Simulation summary

formula & system & method & remark & result \\
\hline
a-In–Ga–Zn–O with cation ratio In:Ga:Zn = 1:3:2 & Zn atom (bonded to 4 O; 2.41 Å from the defect) at interstitial H (charge -1; as H on metal; nearest metals Ga at 1.6 Å, Zn at 2.3 Å, Zn at 2.4 Å, Ga at 2.7 Å and Zn at 3.1 Å) & r2SCAN & such values missed their lab check; a learned potential made the glass; usually not the lowest form at this charge & zinc-67 quadrupolar coupling C_Q -21.7 MHz; quadrupolar asymmetry 0.65 \\
a-GaZnO (Ga:Zn = 1:5) & Zn atom (bonded to 4 O; 3.64 Å from the defect) at an O vacancy with one H 2.6 Å away (charge -1; as H on metal; the missing O was bonded to 1 Ga and 2 Zn; the metals nearest to the vacant site are Zn at 1.4 Å, Zn at 1.5 Å, Zn at 1.8 Å, Ga at 2.5 Å and Zn at 2.9 Å) & LAK on r²SCAN geometries & such values missed their lab check; a learned potential made the glass; it may ionize in a larger cell; metals trap two of the electrons, and in HSE06 such forms are almost never as stable as charge +1 & zinc-67 quadrupolar coupling C_Q 29.6 MHz \\
amorphous Ga-Zn oxide (Ga:Zn = 1:1) & Zn atom (bonded to 4 O; 3.47 Å from the defect) at an O vacancy (charge 0; the missing O was bonded to 2 Ga and 1 Zn; nearest metals Zn at 1.5 Å, Ga at 1.6 Å, Ga at 2.5 Å, Zn at 3.0 Å and Ga at 3.3 Å) & HSE06 on r²SCAN geometries & such values missed their lab check; a learned potential made the glass & zinc-67 quadrupolar coupling C_Q 10.6 MHz \\
a-GaZnO (Ga:Zn = 1:2) & Zn atom (bonded to 4 O; 3.70 Å from the defect) at an O vacancy holding one H (charge -1; as H on metal; the missing O was bonded to 4 Zn; nearest metals Zn at 1.7 Å, Zn at 2.0 Å, Zn at 2.3 Å, Zn at 2.7 Å and Zn at 3.3 Å) & HSE06 on r²SCAN geometries & such values missed their lab check; a learned potential made the glass; it may ionize in a larger cell; metals trap two of the electrons, and in HSE06 such forms are almost never as stable as charge +1; includes a lasting rearrangement of the glass & zinc-67 quadrupolar coupling C_Q 29.5 MHz \\
a-InZnO (In:Zn = 1:5) & Zn atom (bonded to 4 O; 2.50 Å from the defect) at interstitial H (charge +1; as a hydroxyl; nearest metals Zn at 2.4 Å, Zn at 2.4 Å, Zn at 2.5 Å, Zn at 2.6 Å and Zn at 2.7 Å) & LAK on r²SCAN geometries & such values missed their lab check; a learned potential made the glass; includes a lasting rearrangement of the glass & zinc-67 quadrupolar coupling C_Q -16.8 MHz \\
a-In–Ga–Zn–O with cation ratio In:Ga:Zn = 1:1:4 & Zn atom (bonded to 4 O; to 5 O without the defect; 2.52 Å from the defect) at interstitial H (charge -1; as a hydroxyl; nearest metals Zn at 2.5 Å, Zn at 2.5 Å, In at 2.7 Å, Zn at 2.7 Å and Zn at 2.8 Å) & r2SCAN & such values missed their lab check; a learned potential made the glass; metals trap two of the electrons, and in HSE06 such forms are almost never as stable as charge +1; includes a lasting rearrangement of the glass & zinc-67 quadrupolar coupling C_Q -15.1 MHz; quadrupolar asymmetry 0.86 \\
a-In–Ga–Zn–O with cation ratio In:Ga:Zn = 3:1:1 & Zn atom (bonded to 4 O; to 5 O without the defect; 2.27 Å from the defect) at an O vacancy (charge +2; the missing O was bonded to 2 In, 1 Ga and 1 Zn; nearest metals Zn at 2.3 Å, In at 2.5 Å, In at 2.7 Å, Ga at 2.9 Å and In at 3.1 Å) & r2SCAN & such values missed their lab check; a learned potential made the glass & zinc-67 quadrupolar coupling C_Q 18.6 MHz; quadrupolar asymmetry 0.73 \\
a-In–Ga–Zn–O with cation ratio In:Ga:Zn = 1:1:2 & Zn atom (bonded to 4 O; 2.41 Å from the defect) at interstitial H (charge -1; as a hydroxyl; nearest metals Zn at 2.2 Å, In at 2.4 Å, Zn at 2.4 Å, Zn at 2.7 Å and Zn at 3.0 Å) & r2SCAN & such values missed their lab check; a learned potential made the glass; it may ionize in a larger cell; metals trap two of the electrons, and in HSE06 such forms are almost never as stable as charge +1 & zinc-67 quadrupolar coupling C_Q 23.4 MHz; quadrupolar asymmetry 0.24 \\
a-In–Ga–Zn–O with cation ratio In:Ga:Zn = 2:1:1 & Zn atom (bonded to 4 O; to 5 O without the defect; 3.19 Å from the defect) at interstitial H (charge -1; as H on metal; nearest metals In at 1.8 Å, In at 1.9 Å, Zn at 2.7 Å, Zn at 3.0 Å and In at 3.2 Å) & HSE06 on r²SCAN geometries & such values missed their lab check; a learned potential made the glass; usually not the lowest form at this charge & zinc-67 quadrupolar coupling C_Q 30.5 MHz \\
a-In–Ga–Zn–O with cation ratio In:Ga:Zn = 5:1:6 & Zn atom (bonded to 4 O; 2.74 Å from the defect) at two interstitial H from a split H2 (charge 0; as one H on metal and a hydroxyl; the metals nearest to either H are Zn at 1.7 Å, Zn at 1.8 Å, In at 2.7 Å, Zn at 2.7 Å and Zn at 2.7 Å) & LAK on r²SCAN geometries & such values missed their lab check; a learned potential made the glass & zinc-67 quadrupolar coupling C_Q 22.8 MHz \\
a-In–Ga–Zn–O with cation ratio In:Ga:Zn = 2:1:3 & Zn atom (bonded to 4 O; 2.57 Å from the defect) at interstitial H (charge -1; as a hydroxyl; nearest metals Zn at 2.5 Å, Zn at 2.6 Å, In at 2.8 Å, Ga at 3.0 Å and In at 3.2 Å) & HSE06 on r²SCAN geometries & such values missed their lab check; a learned potential made the glass; it may ionize in a larger cell; metals trap two of the electrons, and in HSE06 such forms are almost never as stable as charge +1; includes a lasting rearrangement of the glass; the sign means little, as η is near 1 & zinc-67 quadrupolar coupling C_Q -23.6 MHz \\
a-In–Ga–Zn–O with cation ratio In:Ga:Zn = 3:2:1 & Zn atom (bonded to 4 O; 3.53 Å from the defect) at an O vacancy (charge +2; the missing O was bonded to 1 In and 2 Ga; nearest metals In at 2.3 Å, Ga at 2.3 Å, Ga at 2.4 Å, In at 2.9 Å and In at 3.4 Å) & LAK on r²SCAN geometries & such values missed their lab check; a learned potential made the glass; includes a lasting rearrangement of the glass & zinc-67 quadrupolar coupling C_Q 23.7 MHz \\
a-InZnO (In:Zn = 1:2) & Zn atom (bonded to 4 O; 3.62 Å from the defect) at an O vacancy holding one H (charge -1; as H on metal; the missing O was bonded to 2 In and 2 Zn; nearest metals Zn at 1.9 Å, In at 1.9 Å, Zn at 2.4 Å, In at 2.6 Å and Zn at 3.0 Å) & r2SCAN & such values missed their lab check; a learned potential made the glass; it may ionize in a larger cell; metals trap two of the electrons, and in HSE06 such forms are almost never as stable as charge +1 & zinc-67 quadrupolar coupling C_Q 22.0 MHz; quadrupolar asymmetry 0.60 \\
a-InGaZnO$_{4}$ (low density, 4.75 g/cc) & Zn atom (neighbours O at 1.96, 1.96 and 2.15 Å; H at 1.73 Å; nearest metal Zn at 2.63 Å; 1.73 Å from the defect) at an O vacancy with one H 4.3 Å away (charge +1; as H on metal; the missing O was bonded to 2 In and 1 Ga; the metals nearest to the vacant site are Ga at 1.9 Å, In at 2.4 Å, In at 2.9 Å, Zn at 3.3 Å and Zn at 4.0 Å) & r2SCAN & such values missed their lab check; a learned potential made the glass & zinc-67 quadrupolar coupling C_Q 20.5 MHz; quadrupolar asymmetry 0.76 \\
amorphous In-Ga-Zn oxide (In:Ga:Zn = 2:3:1) & Zn atom (bonded to 5 O at 1.92 to 2.17 Å), defect-free, quenched sample 5 & HSE06 on r²SCAN geometries & such values missed their lab check; a learned potential made the glass & zinc-67 quadrupolar coupling C_Q -10.8 MHz \\
a-In–Ga–Zn–O with cation ratio In:Ga:Zn = 1:2:1 & Zn atom (bonded to 4 O; 3.72 Å from the defect) at interstitial H (charge -1; as a hydroxyl; nearest metals Zn at 2.3 Å, Ga at 2.6 Å, In at 2.7 Å, In at 2.7 Å and In at 2.8 Å) & HSE06 on r²SCAN geometries & such values missed their lab check; a learned potential made the glass; metals trap two of the electrons, and in HSE06 such forms are almost never as stable as charge +1; includes a lasting rearrangement of the glass & zinc-67 quadrupolar coupling C_Q 17.5 MHz \\